First-principles data

formula & system & method & remark & q(E_F = E_VBM), Si [e] & q at E_F = E_CBM of Si [e] \\
\hline
N_2O≡Si• dangling bond with added S, near the Si₄O₅N₂/Si(001) interface & distance from interface 1 into the amorphous Si₄O₅N₂: 1.9 Å & HSE06 & one site in one model; shallow levels aren't counted; a lower structure may be missing & 0.00 & -1 \\
Si dangling bond (backed by two O and one Si) with added S near the interface of SiO2 on Si(001) (model 2) & distance from interface 1 into the amorphous SiO₂: 0.9 Å & r2SCAN & one site in one model; shallow levels aren't counted; a lower structure may be missing; the passivant also bonds to other atoms; includes a wider rearrangement of the stack; its rebonding leaves an atom further out short of a bond & 0.00 & -1 \\